Compound & Theory & Mass density [g/cm3] & ΔE vs. competing phases [meV/atom] \\
\hline
half-Heusler lithium zinc phosphide & LAK & 3.58 & -122 \\